Computed values

K3SeO4F (P-43m), on the lattice of K3TeO4F; DFT-HSE06; electron effective mass m*: 0.56 m_0
Sr2Ca2AsBiO (I4mm), +3% biaxial strain in the (110) plane; DFT-r2SCAN (remark: doubtful); hole effective mass (harmonic mean over directions): 0.316 m_0
Ru6Rh6CuNi3 (Fmm2); r2SCAN+rVV10; ΔE_f: 0.10 eV per atom
ScInC3N6 (Cm); DFT-HSE06; calculated E_g^dir: 3.159 eV; optical transition energy (median): 7.496 eV
C4N5Se3 (P-1), on the lattice of C4N5S3; DFT (LDA); electronic DOS in a window of about ±0.4 eV centered on the Fermi energy: 0.177 states/eV per atom
Ba2LaAcO4I2 (Pm), Amm2-ordered, unlike-pair fraction 53%; MS0; calculated band gap: 4.06 eV
Sr3In2Ge4 (C2/m); DFT-r2SCAN; average distance from the Sr site to the atoms in its nearest-neighbour shell: 3.377 Å
MgNb2Pt4Zn (R-3m); DFT-r2SCAN; ΔE_f: -0.58 eV per atom
C6H8B2O4 (P-1), (010) in-plane biaxial strain of -1.2%; HSE06+D3; calculated E_g^dir: 4.453 eV; strain energy: 0.400 meV per atom; average of the two in-plane principal stresses (tension taken as positive): -0.430 GPa
LiHfIrSi (F-43m); TPSS; calculated E_g^dir: 2.316 eV
Pd4Cd3Al (I4/mmm); DFT-HSE06; ΔE_f: -0.67 eV per atom
NaLiRaSnS4 (I-4), at the lattice parameters of NaLiRaSnSe4; DFT-r2SCAN; strong optical absorption onset E_onset at 10 μm⁻¹: 3.428 eV; reflectance (589 nm): 14.87 %; index of refraction at 589 nm: 2.255; imaginary refractive index (589 nm): 0.000; index of refraction at 193 nm: 2.001; imaginary refractive index (193 nm): 1.355
NbNi5Pd3 (Imm2); DFT-r2SCAN; V/N: 12.8 Å³ per atom
MnGaSn (I4/mmm), no spin; DFT-r2SCAN; V/N: 16.9 Å³ per atom
Ba2FePbO6 (Fm-3m); vdW-DF-cx (remark: not the ground state); magnetic moment: 0.34 μB/atom
Lu2NBi (P4/nmm), at 2 GPa; SOGGA; calculated band gap: 0.00 eV